* Rh(cod) adsorbed on Rh(111) precovered with 4.0 N per nm², 1.01 nm² cell, cod: 1,5-cyclooctadiene: rev-vdW-DF2 shortest bond from adsorbate Rh to surface Rh 2.70 angstrom, longest intra-adsorbate Rh-C bond length 2.21 angstrom, longest C-C bond length in the adsorbate 1.54 angstrom